Computed values

formula, case, method, remark, activation energy from the adsorbed state [eV], energy of the transition state with respect to the infinitely separated reactants [eV], "reverse activation barrier E_a,r with respect to the adsorbed products [eV]", "overall activation energy (maximum energy increase from any state to any later state, including desorption) [eV]"
(101) face of α-cristobalite (SiO₂) bearing 4.9 single silanols (≡Si–OH) per square nanometre, "reaction O-H* + SiF4 → O-SiF3* + HF (first ligand exchange), A_cell = 1.63 nm²", rev-vdW-DF2//r2SCAN+rVV10, r2SCAN+rVV10 missed its lab check on barriers, 0.77, 0.52, 0.71, 0.77